First-principles data

Formula, Symmetry, System, Functional, Remark, Result, experimental value
Bi12O16(PO4), I23, -, r²SCAN, -, theoretical band gap 0.00 eV, -
MgPt3O6, Cmmm, -, r²SCAN, -, cell volume per atom 11.2 A^3/atom, -
Ga3PSe3, Pmn2_1, -, HSE06, -, theoretical lowest direct bandgap 1.66 eV, -
TiSn4O10, P-1, (100) face, r2SCAN+rVV10, -, γ_surf 1.58 J m-2, -
Bi5CoFe4O15, P1, -, r2SCAN+U, -, E_form -1.48 eV per atom, -
Mg3Ga2Se6, R3, (11-23) face, r2SCAN+rVV10, -, γ_surf 0.52 J m-2, -
Ag2HgSiSe3S, Pmn2_1, (110) face, r²SCAN, -, γ_surf 0.18 J m-2, -
EuCuTeF, P4/nmm, -, r²SCAN, with spin-orbit coupling, decomposition energy ΔEd (compound minus competing phases) 45 meV/atom, -
Sc7Ge2Te2, Imm2, -, r²SCAN, -, net magnetic moment μ 0.00 μB/atom, -
VMo2C2, R-3m, -, r²SCAN, -, E_form -0.25 eV per atom, -
Sc3BO6, Pnma, -, DD-RSH-CAM, -, theoretical band gap 7.73 eV, -
CaZn2P2, P-3m1, "temperature: 600, bands: hse06, carriers: holes, doping: 19", phonons at Γ and the response to a field (r2SCAN), -, zero-frequency dielectric constant ε(0) given to AMSET 17.5; effective phonon energy for polar optical scattering 41 meV, -
tavorite lithium manganese hydroxyphosphate, -, -, Boltzmann equation in r2SCAN, without scattering by spins, ratio of largest to smallest principal lattice thermal conductivity at 300 K from the phonon Boltzmann equation at the r²SCAN level 1.53; smallest principal value of the lattice thermal conductivity tensor at 300 K from the Boltzmann transport equation with r²SCAN 4.35 W/m·K; isotropic average of the lattice thermal conductivity at 300 K at the r2SCAN level 5.36 W/m·K, -
K2ZnS2, Ibam, "temperature: 300, mass of: K, mass: 200.0", "Boltzmann equation in r2SCAN, with K's mass set to 200", -, "directionally averaged κL at 300 K from the r2SCAN phonon BTE with one element's mass altered 1.34 W/m·K; largest principal value of the r2SCAN BTE lattice thermal conductivity tensor at 300 K with the mass of one element artificially altered 1.85 W/m·K; lowest directional κL at 300 K (r2SCAN, phonon BTE, mass of one element altered) 0.97 W/m·K; ratio of maximum to minimum directional lattice thermal conductivity at 300 K from the Boltzmann transport equation with r2SCAN and an altered atomic mass for one element 1.92; direction-averaged κL at 300 K without isotope scattering (r2SCAN phonon BTE, modified atomic mass for one element) 1.36 W/m·K; mean fractional linewidth ⟨Γ/ω⟩ at T = 300 K from the phonon BTE (r2SCAN, one element assigned a different mass) 3.63 %", -
Y3Al4, Immm, (001) face, r²SCAN, -, workfunction 2.49 eV, -
GeMoO4, I41md, (301) surface, r²SCAN, -, γ_surf 1.09 J m-2, -
wurtzite indium monophosphide, P6_3mc, -, r2SCAN+rVV10, -, shear modulus μ 33 GPa; modulus of elasticity in tension 86 GPa, "InP (F-43m): shear modulus = 33 GPa; InP (zincblende, F-43m): Young's modulus = 93.8 GPa (isotropic polycrystal average)"
hexagonal barium metatitanate, P6_3/mmc, -, TASK, -, theoretical offset of the lowest direct gap above the band gap from the TASK meta-GGA 0.00 eV, -
brannerite-type zinc metavanadate, -, -, r2SCAN+U, -, net magnetic moment μ 0.00 μB/atom, -
NaAlSe2, I4/mcm, -, perturbation theory (r2SCAN), -, electronic dielectric constant supplied to AMSET 5.0, -
Ti2SnN, P6_3/mmc, -, r²SCAN, -, rms Fermi velocity 4.58 10⁵ m/s; unscreened plasma frequency along a 5.71 eV; intraband plasma frequency for b-axis polarisation 5.71 eV; c-axis plasma frequency 3.36 eV, -
ZnTeO4, P2/c, -, first-order quasi-harmonic phonons in HSE06 (with r2SCAN's k-mesh correction), -, HSE06 volume at 300 K including vibrational effects 11.38 A^3/atom; fraction of the positive contribution to thermal expansion canceled by modes with negative Grüneisen parameters at 300 K (HSE06) 0.00 %, -
Si2BP, I-42d, -, r²SCAN, -, E_form -0.20 eV per atom, -
Sc8Ni2Rh, C2/m, -, r²SCAN, -, E_form -0.39 eV per atom, -
VSiO3, C2/c, -, r2SCAN+U, -, "Λ50 (r2SCAN+U phonon BTE, 300 K) 85.1 nm; r2SCAN+U BTE 4ph share of heat-carrying phonon scattering at T = 300 K 2.9 %", -
Sc2Zr2O7, Fd-3m, (210) face, r²SCAN, perhaps lowered by a distortion, γ_surf 0.79 J m-2, -
Cr2VTe4, C2/m, -, r²SCAN, -, net magnetic moment μ 1.29 μB/atom, -
Ir2Ag, P-3m1, -, r²SCAN, -, D_calc 18.09 g/cc; decomposition energy ΔEd (compound minus competing phases) 227 meV/atom; cohesion energy 5.48 eV per atom; electronic DOS g(EF) 0.80 per eV per atom, -
Fe3Al2Ge, P6_3/mmc, -, r²SCAN, -, K0 143 GPa, -
half-Heusler ScRhTe, -, "wavelength: 355, thickness: 2000, diameter: 50, bias: 3, gap: HSE06, bands: hse06", AMSET (on HSE06's bands), -, μn (photodiode) 153.8 cm²/Vs; hole drift mobility in the photodiode 348.8 cm²/Vs, -
β-lithium metagallate, -, (100) face, r²SCAN, -, γ_surf 1.49 J m-2, -
Ca3Bi2Te6, R-3m, -, HSE06, -, net magnetic moment μ 0.00 μB/atom, -